DFT results

Formula & Symmetry & Functional & G-modulus [GPa] & E [GPa] & Transverse contraction ratio & Volumetric mass density [g/cm^3] & Bulk modulus −V(∂P/∂V) [GPa] & A^U \\
\hline
K$_4$BaGe$_3$O$_9$ & C2 & r2SCAN meta-GGA & 24.7 & 63.7 & 0.29 & 3.70 & 50.0 & 0.13 \\
Mg$_3$Zn$_2$ & P4$_2$/mnm & r2SCAN meta-GGA & 27.4 & 70.3 & 0.28 & 3.62 & 54.2 & 0.84 \\